At the r²SCAN level, WTi (Cmmm, no. 65) (-1.5% strain applied along the [010] axis) shows a lowest optical phonon at the zone centre (negative if imaginary) of 149.8 cm⁻¹.